Task: estimate the r2SCAN result for the H-Ti pair (H_i–Ti_Hf) in monoclinic HfO2 (total spin moment of 1 μB in the -2 charge state and 2 μB in the -3 charge state) (remark: the pair isn't bound at some charges; one charge would lose its carrier to a band; the host also self-traps holes; such values missed their lab check).
Answer: photoluminescence linewidth at 0 K for recombination of a valence-band hole with the defect in charge state -3 0.51 eV

Task: estimate the r2SCAN result for F on C's site next to interstitial F in 4H-SiC (P63mc) (on the quasi-cubic site of C, net spin 1 μB at charge +1 and 0 μB at charge 0) (remark: such values missed their lab check).
Answer: photoluminescence linewidth at 0 K for recombination of a valence-band hole with the defect in charge state 0 0.27 eV

Q: What does r2SCAN give for Ta incorporated on the Al sublattice (Ta_Al) in α-Al2O3 (R-3c) (spin state with total moment 1 μB for defect charge -3 and 0 μB for defect charge -4, metastable form of the defect at charge -4) (remark: one charge is never the lowest (negative U); one charge would lose its carrier to a band; such values missed their lab check)?
A: The photoluminescence linewidth at 0 K for recombination of a valence-band hole with the defect in charge state -4 is 0.65 eV.

Q: What does HISS give for K on Ga's site in β-Ga2O3 (C2/m) (on the Ga site with 6 O neighbours at a mean 2.00 Å, net spin 1 μB at charge +1 and 0 μB at charge 0) (remark: the same atoms are lower as another defect; such values missed their lab check)?
A: The 0 K emission peak width (FWHM) for capture of a CBM electron by the +1 charge state is 0.59 eV.

Task: estimate the HISS result for Hf incorporated on the Al sublattice (Hf_Al) in wurtzite AlN (P6_3mc) (total spin moment of 1 μB in the 0 charge state and 2 μB in the -1 charge state) (remark: the spin is unsure; such values missed their lab check).
Answer: photoluminescence linewidth at 0 K for recombination of a valence-band hole with the defect in charge state -1 0.52 eV

Task: estimate the HSE06 result for Zn incorporated on the Y sublattice (Zn_Y) in cubic O3Y2 (Ia-3) (at the Y site with 6 O neighbors (average distance 2.28 Å), spin moment 1 μB in the -2 charge state and 0 μB in the -3 charge state) (remark: it has rearranged away from the named sites; one charge is never the lowest (negative U); the host also self-traps holes; such values missed their lab check).
Answer: photoluminescence linewidth at 0 K for recombination of a valence-band hole with the defect in charge state -3 0.52 eV

Task: estimate the HSE06 result for Au incorporated on the Ge sublattice (Au_Ge) in tetragonal GeO2 (spin state with total moment 0 μB for defect charge +1 and 1 μB for defect charge 0, metastable form of the defect at charge 0) (remark: such values missed their lab check).
Answer: photoluminescence linewidth at 0 K for recombination of a valence-band hole with the defect in charge state 0 0.63 eV

Task: estimate the HISS result for the vacancy-Ga pair (V_O–Ga_Hf) in HfO4Zr (Pc) (2Hf+1Zr-coordinated O site (mean 2.11 Å), net spin polarization 1 μB in the -2 charge state and 0 μB in the -3 charge state) (remark: it has rearranged away from the named sites; the host also self-traps holes; such values missed their lab check).
Answer: photoluminescence linewidth at 0 K for recombination of a valence-band hole with the defect in charge state -3 0.46 eV

Q: What does r2SCAN give for Au incorporated on the Si sublattice (Au_Si) in zinc-blende GeSi (ordered compound, not a random alloy, M_tot(q = 0) = 1 μB, M_tot(q = -1) = 0 μB) (remark: the spin is unsure; such values missed their lab check)?
A: The 0 K emission peak width (FWHM) for capture of a CBM electron by the 0 charge state is 0.08 eV and the photoluminescence linewidth at 0 K for recombination of a valence-band hole with the defect in charge state -1 is 0.05 eV.

Q: What does r2SCAN give for the C-Ge pair (C_i–Ge_Si) in Si-I (total spin moment of 0 μB in the 0 charge state and 1 μB in the -1 charge state) (remark: such values missed their lab check)?
A: The photoluminescence linewidth at 0 K for recombination of a valence-band hole with the defect in charge state -1 is 0.14 eV.

Q: What does HISS give for Ag incorporated on the Zr sublattice (Ag_Zr) in monoclinic O2Zr (total spin moment of 0 μB in the -1 charge state and 1 μB in the -2 charge state) (remark: such values missed their lab check)?
A: The 0 K emission peak width (FWHM) for capture of a CBM electron by the -1 charge state is 0.57 eV.

Task: estimate the DD-r2SCAN result for vanadium incorporated on the Ga sublattice in zinc-blende GaP (F-43m) (total spin moment of 2 μB in the 0 charge state and 3 μB in the -1 charge state) (remark: such values missed their lab check).
Answer: 0 K emission peak width (FWHM) for capture of a CBM electron by the 0 charge state 0.15 eV and photoluminescence linewidth at 0 K for recombination of a valence-band hole with the defect in charge state -1 0.16 eV

Q: What does HISS give for Cu incorporated on the La sublattice (Cu_La) in A-La2O3 (total spin moment of 1 μB in the -1 charge state and 0 μB in the -2 charge state) (remark: it has rearranged away from the named sites; one vibration describes it poorly; the host also self-traps holes; such values missed their lab check)?
A: The photoluminescence linewidth at 0 K for recombination of a valence-band hole with the defect in charge state -2 is 0.39 eV.

Task: estimate the HISS result for the vacancy-Ga pair (V_In–Ga_Zn) in GaInO4Zn (P2/m) (ordered-cation cell, In site, coordination number 6 (O), d_avg = 2.19 Å, M = 2 μB (q = +2), M = 1 μB (q = +1)) (remark: the same atoms are lower as another defect; such values missed their lab check).
Answer: 0 K emission peak width (FWHM) for capture of a CBM electron by the +2 charge state 0.53 eV

Task: estimate the HISS result for C incorporated on the O sublattice (C_O) in B1 MgO (total spin moment of 1 μB in the +5 charge state and 0 μB in the +4 charge state) (remark: it has rearranged away from the named sites; one charge is never the lowest (negative U); an unsure charge correction; such values missed their lab check).
Answer: 0 K emission peak width (FWHM) for capture of a CBM electron by the +5 charge state 0.90 eV

Task: estimate the HSE06 result for Be on C's site next to a vacancy of C in C (Fd-3m) (net spin 1 μB at charge -1 and 2 μB at charge -2) (remark: such values missed their lab check).
Answer: 0 K emission peak width (FWHM) for capture of a CBM electron by the -1 charge state 0.21 eV and photoluminescence linewidth at 0 K for recombination of a valence-band hole with the defect in charge state -2 0.10 eV